Computed values

Q: What does vdW-DF give for BrH$_{2}$La in R$\bar{3}$m, no. 166 (+0.75% shear strain between [11-20] and [0001])?
A: The effective mass of electrons is 3.65 m₀.

Task: estimate the HSE result for BrCl$_{6}$Cs$_{2}$Cu in I4/mmm, no. 139 (+3% shear strain between [001] and [100]).
Answer: mean NN distance 2.554 Å, shortest Cs–neighbor distance in the first coordination shell 3.790 Å and longest Cs–neighbour distance in the first coordination sphere 3.997 Å